Simulation summary

clean α-Al2O3(0001), I atom (bonded to H, and to Al of the surface) of intact adsorbed HI, coverage 0.73 per nm² by r2SCAN+rVV10 (remark: at best metastable, as a reacted form is lower) => I-H bond distance 1.62 Å, r(I_ads–Al_surf) 2.81 Å, height along the surface normal, measured from the adsorbate-free slab's topmost heavy atom 3.0 Å